Calculated properties

[r²SCAN] Sr4Ir (space group I4_1/amd, No. 141): states at the Fermi level = 0.61 per eV per atom